| compound | case | method | remark | ¹⁷O quadrupole coupling constant (C_Q) [MHz] | quadrupolar asymmetry parameter η$_Q$ |
|---|---|---|---|---|---|
| InGaZnO$_4$ (amorphous) | O atom (neighbours Ga at 1.98 Å (which has 5 O), In at 2.08 Å (4 O), In at 2.16 Å (6 O), In at 2.32 Å (7 O); 4.0 Å from the defect) at an O vacancy (charge +2; the missing O was bonded to 1 In, 2 Ga and 1 Zn; nearest metals Ga at 2.2 Å, Ga at 2.2 Å, In at 2.3 Å, Zn at 2.7 Å and In at 3.3 Å) | r²SCAN | such values missed their lab check; a learned potential made the glass; the sign means little, as η is near 1 | 1.76 | 0.98 |